{"formula": "LaIn3", "sg": "No. 221", "xc": "r2SCAN meta-GGA", "logarithmic mean energy of the phonons that couple in r2SCAN [meV]": 9.5, "London penetration depth without defects in r2SCAN [nm]": 42, "coherence length without defects in r2SCAN [nm]": 505, "spread of the superconducting gap over the Fermi surface in r2SCAN [%]": 30, "product of λ and the phonons' mean square energy in r2SCAN [meV²]": 70}
{"formula": "Mn5Ga6", "sg": "No. 12", "case": "(100)-oriented surface", "xc": "r2SCAN meta-GGA", "surface energy [J/m2]": 1.1}
{"formula": "HoGeSi", "sg": "Cmcm", "xc": "r2SCAN meta-GGA", "bulk modulus [GPa]": 85}
{"formula": "Ba2SiTe4", "sg": "No. 11", "xc": "strained cells' levels (r2SCAN, without spin-orbit coupling)", "holes' deformation potential [eV]": 3.1}
{"formula": "Zr3Te4S2", "sg": "No. 12", "case": "temperature: 300", "xc": "Boltzmann equation in r2SCAN+rVV10", "mean width of the phonons, as a share of their frequency, in r2SCAN with dispersion forces at 300 K [%]": 1.6, "share of the lattice thermal conductivity that is tunnelling between modes at 300 K by the Boltzmann equation in r2SCAN [%]": 2.00}
{"formula": "ScAlGe", "sg": "Cmcm", "xc": "r2SCAN with the coupling to phonons", "Sommerfeld coefficient γ in r2SCAN, with any correction for spin-orbit coupling [mJ/(mol K²)]": 3.03}
{"formula": "Cs3SCl", "sg": "No. 62", "xc": "DD-r2SCANH with spin-orbit coupling", "theoretical band gap [eV]": 4.3}
{"formula": "PtGe2", "sg": "No. 58", "case": "(001)-oriented surface", "xc": "r2SCAN meta-GGA", "surface energy [J/m2]": 1.1}
{"formula": "Ba3In2P4", "sg": "C2/c", "xc": "Boltzmann equation in r2SCAN+rVV10", "share of the lattice thermal conductivity that is tunnelling between modes at 300 K by the Boltzmann equation in r2SCAN [%]": 8.09, "ratio of the best direction's lattice thermal conductivity to the worst's at 300 K by the Boltzmann equation in r2SCAN": 1.22, "lattice thermal conductivity in its worst direction at 300 K by the Boltzmann equation in r2SCAN [W/(m K)]": 1.41, "mean width of the phonons, as a share of their frequency, at 300 K by the Boltzmann equation in r2SCAN [%]": 1.91, "mean lattice thermal conductivity at 300 K by the Boltzmann equation in r2SCAN [W/(m K)]": 1.59}
{"formula": "SrGd2Se4", "sg": "I-42d", "xc": "r2SCAN meta-GGA", "bulk modulus [GPa]": 52}
{"formula": "HgBeS2", "sg": "No. 122", "xc": "evGW0", "theoretical band gap [eV]": 2.9}
{"formula": "Y3TaO7", "sg": "No. 20", "case": "(011)-oriented surface", "xc": "r2SCAN meta-GGA", "surface energy [J/m2]": 0.9}